First-principles data

We ran DFT (r2SCAN) on Na4ThW4O16 in I41/a and found that its Th 6d PDOS per atom integrated over occupied states is 1.3, its VBM-referenced center of mass of the occupied Th 6d partial DOS is -3.20 eV, its Th 5f PDOS per atom integrated over occupied states is 0.6, its VBM-referenced center of mass of the occupied Th 5f partial DOS is -1.98 eV, its W 5d PDOS per atom integrated over occupied states is 3.2 and its VBM-referenced center of mass of the occupied W 5d partial DOS is -3.29 eV.